Calculated properties

According to DFT-r2SCAN, HfGa₂O₅ [Cmc2₁, No. 36] has a net spin moment of 0.00 μB per atom. At the DFT-r2SCAN level, Nb₂AlScN₄ [P3̄m1, No. 164] shows a net spin moment of 0.00 μB per atom. At the DFT-r2SCAN level, CaMo3P [R3m] shows a net spin moment of 0.00 μB per atom. According to DFT-r2SCAN, BiPt₂Sc₅ [Cmcm, No. 63] has a net spin moment of 0.00 μB per atom.